Computed values

At the DFT (r2SCAN) level, the point defect V_Rh[0] in a sheet of Nb2RhS6 (45-atom supercell) shows an average DOS within approximately ±0.4 eV of the Fermi level of 0.387 states/eV per atom. According to DFT-PBEsol, Y2Mn2Ga2B (space group C2/m) has a Debye temperature from elastic constants of 404.0 K. According to HISS, the point defect Hf_La (site 2 of 2) in La6P5S (space group C2/m) (1 of 18 replaced) (remark: doubtful) has an average DOS within approximately ±0.4 eV of the Fermi level of 0.193 states/eV per atom. At the hybrid DFT (HSE06) level, TiRuIrAl(1 1 0) (space group F-43m) (8.5 Å slab) shows a computed energy gap of 0.00 eV. According to EAM (force field), TaTi2Mo5 (space group P42/mmc) has a compression modulus of 209 GPa. At the WC level, NiCu3 (space group R-3m) shows an atomic volume of 11.0 A^3/atom. According to DFT (r2SCAN), V2Ru(10-11) (space group P-3m1) (10.7 Å slab) has a nearest-neighbor distance averaged over all atoms of 2.449 angstrom, a z_max − z_min of the slab's atomic positions of 9.593 angstrom and a shortest nearest-neighbor distance of 2.350 angstrom. According to DFT (r2SCAN), NaMg2AlS4 (space group I-42m) has a compression modulus of 51 GPa. According to PET-MAD-S 1.6 (machine-learned potential), Sr4LiAg3Te4F4 (space group I-42m) has a ΔEf of -2.28 eV atom⁻¹. According to PBEsol+DMFT, ordered MoVS3.5Se0.5 (space group P3m1) has a max. long-lived d moment (PM state) of 0.495 μ_B and a maximum instantaneous local moment of a d shell of 1.832 μ_B. At the DFT-PBEsol level, the (110) surface of VFe4Pt5 (space group P4/mmm) (7.6 Å film) (remark: doubtful) shows a magnetic moment per atom of 1.23 Bohr magnetons per atom. At the DFT (LDA) level, Ca3Ag2Ge4 (space group C2/m) shows an average DOS within approximately ±0.2 eV of the Fermi level of 0.388 states/eV per atom.